Computed values

HfSiC2 (space group P3m1, trigonal); GGA-PBEsol; long-wavelength refractive index (mean over directions) 3.461
MgZn2Se3 (space group I-4m2, tetragonal); GGA-PBEsol; long-wavelength refractive index (mean over directions) 2.529
half-Heusler TiCoSb (space group F-43m), +1.2% biaxial strain in the (001) plane; GGA-PBEsol; long-wavelength refractive index (mean over directions) 4.485
RbLuTe2 (space group R-3m, rhombohedral); GGA-PBEsol; long-wavelength refractive index (mean over directions) 2.635